At the DFT-r2SCAN level, interstitial N in beta-Ga2O3 [C2/m] (charge -1, on the O site with 3 Ga at 1.84 to 1.94 Å) (remark: such values missed their lab check) shows an initial-state O 1s binding-energy shift from the perfect crystal (one atom 0.7 Å from the defect's centre) of -0.59 eV, an initial-state O 1s binding-energy shift from the perfect crystal (mean over 2 atoms 2.6 Å from the defect's centre) of -0.64 eV, an initial-state O 1s binding-energy shift from the perfect crystal (mean over 2 atoms 2.8 Å from the defect's centre) of -0.93 eV, an initial-state O 1s binding-energy shift from the perfect crystal (one atom 2.9 Å from the defect's centre) of -0.43 eV, an initial-state O 1s binding-energy shift from the perfect crystal (one atom 3.2 Å from the defect's centre) of -0.80 eV and an initial-state O 1s binding-energy shift from the perfect crystal (mean over 2 atoms 3.5 Å from the defect's centre) of -0.20 eV.
According to DFT-r2SCAN, interstitial Al in alpha-Al2O3 [R-3c] (charge -1) (remark: such values missed their lab check) has an initial-state O 1s binding-energy shift from the perfect crystal (one atom 3.2 Å from the defect's centre) of -0.67 eV and an initial-state O 1s binding-energy shift from the perfect crystal (one atom 3.3 Å from the defect's centre) of -0.78 eV.